DFT results

At the r²SCAN+SOC level, MnAl2 (P4/mmm) shows a net magnetic moment μ of 0.63 μ_B/atom.